{"formula": "Ag1 La4 Se7", "sg": "C2/m, no. 12", "xc": "SevenNet-0 (machine-learned potential)", "remark": "without LO-TO splitting", "top optical phonon [cm-1]": 176}
{"formula": "C10H8N2S", "sg": "P-1", "case": "at 3 GPa", "xc": "r2SCAN+D3(BJ)", "mean electron mass [m_e]": 2.35}
{"formula": "Al2In4N3As3", "sg": "Amm2", "xc": "HSE06+D3(BJ)", "calculated band gap [eV]": 0.00}
{"formula": "B6 N1 P5", "sg": "Pmm2, no. 25", "xc": "r2SCAN", "onset of strong absorption (10 per μm) [eV]": 3.763, "reflectance at 589 nm [%]": 26.34, "refractive index at 589 nm": 3.108, "extinction coefficient at 589 nm": 0.028, "refractive index at 193 nm": 4.175, "extinction coefficient at 193 nm": 2.865}
{"formula": "YPd5Al4", "sg": "P4/mmm", "case": "-1.5% uniaxial strain along [100]", "xc": "r2SCAN+SOC", "density of states within about 0.2 eV of the Fermi level [states/eV per atom]": 0.379}
{"formula": "In3 P2 Sb1", "sg": "P31m, no. 157", "xc": "PET-OMAD-S (machine-learned potential)", "shear modulus (Hill average) [GPa]": 24.30, "Young's modulus (Hill average) [GPa]": 63.43, "elastic constant C11 [GPa]": 86.80, "elastic constant C12 [GPa]": 41.14, "elastic constant C13 [GPa]": 31.80, "elastic constant C33 [GPa]": 106.2}
{"formula": "P3 S1 Sc4", "sg": "Cmmm, no. 65", "case": "+0.8% biaxial strain in the (100) plane", "xc": "r2SCAN", "lattice constant a [Å]": 7.456, "lattice constant b [Å]": 10.66, "lattice constant c [Å]": 3.770, "density [g/cm³]": 3.377, "mean distance to the nearest neighbour [Å]": 2.641, "shortest distance from Sc to its first shell of neighbours [Å]": 2.623}
{"formula": "Na2ScTiSe4", "sg": "P2/m", "xc": "LAK", "remark": "doubtful: it includes the strain energy of another functional's geometry", "energy of formation [eV/atom]": -1.53}
{"formula": "NOClF4", "sg": "I4cm", "xc": "r2SCAN50", "calculated band gap [eV]": 7.56}
{"formula": "In1 N4 Sc1 Y2", "sg": "Pmm2, no. 25", "xc": "HSE06", "calculated band gap [eV]": 1.84}
{"formula": "BaOsGeO6", "sg": "P-31c", "xc": "MACE-MPA-0 (machine-learned potential)", "transverse speed of sound in a polycrystal [km/s]": 2.360, "elastic Debye temperature [K]": 317.9}
{"formula": "Y3Cd4Al2", "sg": "C2/m", "xc": "r2SCAN+SOC", "density of states within about 0.2 eV of the Fermi level [states/eV per atom]": 0.616}